Computed values

RbLa$_4$As$_2$Te$_3$ [No. 166]; DFT-r2SCAN; surface energy γ of the lowest-energy face in its most stable termination 0.41 J/m2; work function Φ for the most stable facet and termination 0.77 eV
Cr4AlB5 [Cmcm], element: Al; DFT-r2SCAN; surface energy γ of the lowest-energy face in its most stable termination 1.78 J/m2; top-view Al coverage of the most stable facet 88 %
Ho$_4$Si$_3$B$_8$ [No. 127], element: Si; DFT-r2SCAN; surface energy γ of the lowest-energy face in its most stable termination 0.97 J/m2
Th$_5$Sn$_3$ [No. 193]; DFT-r2SCAN; surface energy γ of the lowest-energy face in its most stable termination 1.14 J/m2
Cu$_9$Al [No. 59], element: Al; DFT-r2SCAN; surface energy γ of the lowest-energy face in its most stable termination 1.02 J/m2
Cs2Zr9Ru12Al5Sb2 [P-4m2]; DFT-r2SCAN; surface energy γ of the lowest-energy face in its most stable termination 0.06 J/m2; work function Φ for the most stable facet and termination 1.86 eV
K2Sc12Ge3PS11 [C2]; DFT-r2SCAN; surface energy γ of the lowest-energy face in its most stable termination 0.35 J/m2; work function Φ for the most stable facet and termination 0.81 eV
BaRuIrB$_2$ [No. 119]; DFT-r2SCAN; surface energy γ of the lowest-energy face in its most stable termination 0.49 J/m2; work function Φ for the most stable facet and termination 2.88 eV
Ba2Zr9C6Bi4 [R-3]; DFT-r2SCAN; surface energy γ of the lowest-energy face in its most stable termination 0.18 J/m2; work function Φ for the most stable facet and termination 1.36 eV
Mn2IrB5 [P-3m1], element: Ir; DFT-r2SCAN; surface energy γ of the lowest-energy face in its most stable termination 2.48 J/m2; work function Φ for the most stable facet and termination 4.96 eV; top-view Ir coverage of the most stable facet 100 %
Mg$_3$TaPt$_{12}$ [No. 123]; DFT-r2SCAN; surface energy γ of the lowest-energy face in its most stable termination 1.64 J/m2; work function Φ for the most stable facet and termination 4.85 eV; top-view Pt coverage of the most stable facet 74 %
CsRh4GeSiAs [P4/mmm]; DFT-r2SCAN; surface energy γ of the lowest-energy face in its most stable termination 0.07 J/m2; work function Φ for the most stable facet and termination 1.97 eV
BaW$_{24}$Al$_6$B$_{24}$ [No. 111]; DFT-r2SCAN; surface energy γ of the lowest-energy face in its most stable termination 0.20 J/m2; work function Φ for the most stable facet and termination 2.20 eV
BaZr4Tc3Sb [P4/nmm]; DFT-r2SCAN; surface energy γ of the lowest-energy face in its most stable termination 0.22 J/m2; work function Φ for the most stable facet and termination 1.90 eV
Ba5La3Sb6 [P21]; r2SCAN+rVV10; surface energy γ of the lowest-energy face in its most stable termination 0.63 J/m2; work function Φ for the most stable facet and termination 2.32 eV
ordered Mn$_3$Ge$_{0.5}$Si$_{0.5}$ [No. 123]; DFT-r2SCAN; surface energy γ of the lowest-energy face in its most stable termination 1.44 J/m2; work function Φ for the most stable facet and termination 4.47 eV
BaSc$_2$TiRu$_2$Ge [No. 129]; DFT-r2SCAN; surface energy γ of the lowest-energy face in its most stable termination 0.17 J/m2; work function Φ for the most stable facet and termination 2.31 eV
Pt$_2$Si$_3$ [No. 194], element: Pt; DFT-r2SCAN; surface energy γ of the lowest-energy face in its most stable termination 1.14 J/m2; work function Φ for the most stable facet and termination 4.97 eV; top-view Pt coverage of the most stable facet 37 %
CsPt$_4$Cd$_2$In$_5$ [No. 129]; r2SCAN+rVV10; surface energy γ of the lowest-energy face in its most stable termination 0.19 J/m2; work function Φ for the most stable facet and termination 1.40 eV
CsPt$_2$In$_3$ [No. 164]; r2SCAN+rVV10; surface energy γ of the lowest-energy face in its most stable termination 0.13 J/m2; work function Φ for the most stable facet and termination 2.40 eV
BaZr$_4$Tc$_3$Bi [No. 129]; DFT-r2SCAN; surface energy γ of the lowest-energy face in its most stable termination 0.22 J/m2; work function Φ for the most stable facet and termination 1.89 eV
BaHf$_{12}$C$_3$N$_{12}$ [No. 12]; DFT-r2SCAN; surface energy γ of the lowest-energy face in its most stable termination 0.37 J/m2; work function Φ for the most stable facet and termination 2.55 eV